crystal; symmetry; theory; result
HI; C2/c; r2SCAN + SOC; "VB spin splitting 0.00 meV; valence-band spin-splitting constant 0.00 eV Å; conduction band spin-splitting energy 0.00 meV; CB spin-splitting coefficient α 0.00 eV Å"
K2LaInI6; R3, No. 146; r2SCAN+rVV10; "mean Bader atomic volume of potassium 23.2 Å3; mean Bader atomic volume of lanthanum 23.3 Å3; mean Bader atomic volume of indium 32.1 Å3; mean Bader atomic volume of iodine 57.5 Å3"
Ti2AuAl2; P4/mbm, No. 127; DFT-r2SCAN; "Re(ε) at 633 nm 3.1; imaginary part of the dielectric constant at a wavelength of 633 nm 24"
Y3FeAlS7; P63; DFT-r2SCAN; energy offset ΔE to the next same-spin valence band 0.80 eV